Calculated properties

OH-terminated amorphous Al2O3 (7.2 OH nm⁻²), inhibitor layer of butylsilane (bound by SiH3(nBu) + H* → SiC4H11* + H2), 1.11 nm² supercell; HSE06-D3(BJ)//r2SCAN+rVV10 (remark: r2SCAN+rVV10 missed its lab check on layers' densities and losses; one patch of a glass that a learned potential made; sensitive to the site; the slab has a lower form); saturation coverage θ_sat (filled until no sites remain or further molecules gain over 0.5 eV less than the first): 3.6 molecules per nm²